Calculations on the bond-breaking step that turns adsorbed CH3CHC into adsorbed CH2CHC plus hydrogen adatom on N/Ti-terminated TiN(100) with rev-vdW-DF2 (remark: this method missed its lab check) yield an activation barrier from the adsorbed reactant of 1.20 eV.

With r²SCAN+rVV10//rev-vdW-DF2, we obtain for the reaction MoCp2(NH)* → MoCp2* + NH* on Mo/N-terminated β-Mo2N(001) (remark: the same calculation in rev-vdW-DF2 missed its lab check; the program warned about an electronic state; the barrier may be far too high, as the path may not begin at the reactant's lowest pose) an activation barrier from the adsorbed reactant of 0.73 eV.

Calculations on CH3C(O)2CHC(C)O(a) → CH3C(CH)(O)O(a) + CCO(a) on the ruthenium (10-11) surface with r²SCAN+rVV10//rev-vdW-DF2 (remark: the same calculation in rev-vdW-DF2 missed its lab check) yield an activation barrier from the adsorbed reactant of 1.32 eV.

Calculations on CHNCH2CH2N(a) → NCH2CH2N(a) + CH(a), NiAl(110), Al/Ni termination with r²SCAN+rVV10//rev-vdW-DF2 (remark: the same calculation in rev-vdW-DF2 missed its lab check) yield an activation barrier from the adsorbed reactant of 1.04 eV.

Calculations on the reaction Co(tmeda)* → Co(CH3N(CH3)CH2CHN(CH3)CH3)* + H* on Co(0001) (tmeda: tetramethylethylenediamine) with rev-vdW-DF2 (remark: this method missed its lab check; the barrier may be too low, as DFT didn't follow the whole path) yield an activation barrier from the adsorbed reactant of 1.45 eV.

Calculations on TiBr2(ads) → TiBr(ads) + Br(ads) on TiSi(210) (Si termination, b < c < a setting) with RPBE//rev-vdW-DF2 (remark: the saddle has no imaginary mode on a rigid slab; the top lies below the separated reactants or products) yield an activation barrier from the adsorbed reactant of 0.95 eV.

Calculations on the reaction Cu(dmap)2* → Cu(CH3N(CH3)CH2C(CH3)O)(dmap)* + H* on Al-terminated θ-CuAl2(001) precovered with 15.9 Al per nm² (1.83 nm² cell, dmap: 1-dimethylamino-2-propoxide) with rev-vdW-DF2 (remark: this method missed its lab check on clean surfaces' barriers; an adsorbed state may be short-lived) yield an activation barrier from the adsorbed reactant of 1.49 eV.

Calculations on the bond-breaking step that turns adsorbed CH2CHC into adsorbed CHCHC plus hydrogen adatom on Co/Si-terminated CoSi(100) with r²SCAN+rVV10//rev-vdW-DF2 (remark: the same calculation in rev-vdW-DF2 missed its lab check; the saddle is mainly another motion than the bond's breaking; the slab's lower magnetic state isn't used) yield an activation barrier from the adsorbed reactant of 0.85 eV.

With rev-vdW-DF2, we obtain for the reaction cyclo[C(CH2CH3)CH2CH2CHCH]* → EtCpH* + H* on Ni/Si-terminated NiSi(111) (EtCpH: 1-ethylcyclopentadiene) (remark: this method missed its lab check) an activation barrier from the adsorbed reactant of 1.26 eV.

With rev-vdW-DF2, we obtain for the surface reaction SiI3CH3(ad) → CH3(ad) + SiI3(ad) on Si-terminated TiSi2(021) (C49 phase, axis order a < c < b) (remark: this method missed its lab check; a lower path, on which other bonds change too, may exist; only an estimate, as no saddle converged) an activation barrier from the adsorbed reactant of 0.58 eV and an energy of the transition state relative to the gas-phase reactant of -0.02 eV.

With RPBE//rev-vdW-DF2, we obtain for the reaction MoO2Cl2* → MoOCl2* + O* on Mo(110) precovered with 10.7 NH per nm² (1.12 nm² cell) (remark: the layer rearranges into a higher form than its reference, and a lower one may exist) an activation barrier from the adsorbed reactant of 0.82 eV, an energy of the transition state relative to the gas-phase reactant of 0.37 eV and an energy of the transition state less that on the clean surface, both relative to the gas of 3.18 eV.

With optB88-vdW//rev-vdW-DF2, we obtain for the reaction Rh(acac)(CO)2* → Rh(CH3C(O)CHC(CH2)O)(CO)2* + H* on Rh(111) (acac: acetylacetonate) (remark: the same calculation in rev-vdW-DF2 missed its lab check) an activation barrier from the adsorbed reactant of 0.43 eV and an energy of the transition state relative to the gas-phase reactant of -2.84 eV.

Calculations on the surface reaction Al(CH3CH(CH2)CH3)Cl2(ads) → Al(CH3CH(CH2)CH3)Cl(ads) + Cl(ads) on IrAl(110) with Al/Ir termination with rev-vdW-DF2 (remark: this method missed its lab check; the saddle has no imaginary mode on a rigid slab) yield an activation barrier from the adsorbed reactant of 0.31 eV and an energy of the transition state relative to the gas-phase reactant of -1.85 eV.

Calculations on dissociation of adsorbed SiF2I into SiFI* and F* on Si-terminated Mo3Si(110) with RPBE//rev-vdW-DF2 yield an activation barrier from the adsorbed reactant of 0.84 eV.

With rev-vdW-DF2, we obtain for the dissociation of Al(N(CH3)2)Cl* into AlCl* and N(CH3)2* on Al-terminated γ-TiAl(110) (remark: this method missed its lab check) an activation barrier from the adsorbed reactant of 0.91 eV.

Calculations on F loss from SiH2F2* to give SiH2F* and F* on the Si-terminated (10-11) facet of hexagonal-phase MoSi2 with rev-vdW-DF2 (remark: this method missed its lab check) yield an activation barrier from the adsorbed reactant of 0.80 eV and an energy of the transition state relative to the gas-phase reactant of 0.55 eV.

With r²SCAN+rVV10//rev-vdW-DF2, we obtain for dissociation of adsorbed SiCl2 into SiCl* and Cl* on Si-terminated TaSi2(10-12) (remark: the same calculation in rev-vdW-DF2 missed its lab check; the saddle is mainly another motion than the bond's breaking) an activation barrier from the adsorbed reactant of 0.26 eV and an energy of the transition state relative to the gas-phase reactant of -2.05 eV.

With RPBE//rev-vdW-DF2, we obtain for the bond-breaking step that turns adsorbed CH3CH2CH2 into adsorbed CH3CHCH2 plus hydrogen adatom on Al/Sc-terminated Al3Sc(111) an activation barrier from the adsorbed reactant of 0.80 eV.

With rev-vdW-DF2, we obtain for the reaction Ta(N(CH3)2)5* → Ta(N(CH3)2)4* + N(CH3)2* on Al-terminated Al3Ta(110) (remark: this method missed its lab check) an activation barrier from the adsorbed reactant of 0.47 eV and an energy of the transition state relative to the gas-phase reactant of -0.40 eV.

Calculations on the reaction Ru(cyclo[CCHCHCHCH])(Cp)* → Ru(Cp)* + cyclo[CCHCHCHCH]* on Ru/Si-terminated CsCl-type RuSi(110) with optB88-vdW//rev-vdW-DF2 (remark: the same calculation in rev-vdW-DF2 missed its lab check; the saddle has no imaginary mode on a rigid slab; the barrier may be too low, as DFT didn't follow the whole path) yield an activation barrier from the adsorbed reactant of 1.09 eV.

Calculations on the reaction BHN(C(CH3)(NCH3))(CH3)* → BN(C(CH3)(NCH3))(CH3)* + H* on Cu(111) with rev-vdW-DF2 (remark: this method missed its lab check) yield an activation barrier from the adsorbed reactant of 0.34 eV.

Calculations on the reaction AlH(EtCp)* → Al(EtCp)* + H* on Al/Co-terminated CoAl(110) with r²SCAN+rVV10//rev-vdW-DF2 (remark: the same calculation in rev-vdW-DF2 missed its lab check; the slab's lower magnetic state isn't used) yield an activation barrier from the adsorbed reactant of 0.02 eV.

With r²SCAN+rVV10//rev-vdW-DF2, we obtain for CH3C(C)CH3(a) → CH3C(C)CH2(a) + H(a) on the Ir(111) facet (remark: the same calculation in rev-vdW-DF2 missed its lab check) an activation barrier from the adsorbed reactant of 0.71 eV.

With optB88-vdW//rev-vdW-DF2, we obtain for CH2(a) → CH(a) + H(a) on the Ni(111) facet (remark: the same calculation in rev-vdW-DF2 missed its lab check) an activation barrier from the adsorbed reactant of 0.31 eV.